Calculated properties

Crystal; Symmetry; Method; Remark; Lowest zone-center optical phonon frequency (negative if imaginary) [1/cm]
monoclinic Sc2NbSiO7; #8; PET-OMat-S (machine-learned potential); -; 88.45
tetragonal YBaCuFeO5; #99; PET-OMat-S (machine-learned potential); not the ground state; 84.55
trigonal BaOs2O6; #162; DFT (r2SCAN); -; 15.22
trigonal W2HfSi2C5; #156; SevenNet-l3i5 (machine-learned potential); -; 32.67